First-principles data

- Ge4TeS3Se4, 2D slab: PBE (remark: doubtful) energy of mixing from GeSSe and GeTeSe as such sheets 8.902 meV/atom